{"compound": "Sc4Se3O4", "space_group": "Amm2", "method": "MACE-MPA-0 (machine-learned potential)", "formation energy [eV per atom]": -2.76}
{"compound": "SnGeSTe", "space_group": "Pmn21", "method": "r²SCAN+rVV10", "formation energy [eV per atom]": -0.29}
{"compound": "Au8Pt2NbTa", "space_group": "#12", "method": "PET-OMat-S (machine-learned potential)", "formation energy [eV per atom]": -0.09}
{"compound": "Na2ZnSnCl6", "space_group": "R3", "method": "optB88-vdW", "remark": "doubtful: it includes the strain energy of another functional's geometry", "formation energy [eV per atom]": -1.56}
{"compound": "Ti4HfSe10", "space_group": "#164", "method": "r²SCAN+rVV10", "formation energy [eV per atom]": -1.34}
{"compound": "In3Al3P5As", "space_group": "P3m1", "method": "DFT (LDA)", "remark": "doubtful: it includes the strain energy of another functional's geometry", "formation energy [eV per atom]": -0.36}
{"compound": "PbSn2O6", "space_group": "#8", "method": "SevenNet-l3i5 (machine-learned potential)", "formation energy [eV per atom]": -1.31}
{"compound": "ScInCu2Se3S", "space_group": "#1", "method": "rSCAN", "remark": "doubtful: it includes the strain energy of another functional's geometry", "formation energy [eV per atom]": -0.88}
{"compound": "Hf3In", "space_group": "Pm-3n", "method": "MS-PBEl", "formation energy [eV per atom]": -0.16}
{"compound": "ScSH", "space_group": "#187", "method": "PET-OMat-S (machine-learned potential)", "formation energy [eV per atom]": -1.38}
{"compound": "In4BNP4", "space_group": "#8", "method": "PET-OMAD-S (machine-learned potential)", "formation energy [eV per atom]": -0.06}
{"compound": "lead aluminate", "space_group": "#182", "method": "DFT (LDA)", "formation energy [eV per atom]": -2.75}
{"compound": "CdBeSe2", "space_group": "#33", "method": "DFT (r2SCAN)", "formation energy [eV per atom]": -0.83}
{"compound": "Ca2AsP3N8", "space_group": "P1", "method": "DFT (LDA)", "remark": "doubtful: it includes the strain energy of another functional's geometry", "formation energy [eV per atom]": -0.88}
{"compound": "AlGaZn2Li", "space_group": "#119", "method": "vdW-DF-C09", "formation energy [eV per atom]": 0.00}
{"compound": "Pt2BaAs", "space_group": "#122", "method": "DFT-PBEsol", "formation energy [eV per atom]": -0.71}